DFT results

At the PBEsol ΔSCF on r2SCAN+rVV10 geometries level, a surface Al atom (bonded to 3 O, and to Cl of the adsorbate; 0.3 Å above the adsorbate-free surface's top heavy atom) beside reacted SiCl4 (split into Cl3Si (on Al and O) and Cl (on Al)) on clean α-Al2O3(0001) (surface coverage 0.73 nm⁻²) (remark: its lab check passed, but had no case like this; its calibration, in a metal, may not carry over; other products may be lower) shows a binding energy Eb of the aluminum 2p3/2 level with respect to the vacuum level of the surface without adsorbates (calibrated to one measured line) of 78.78 eV.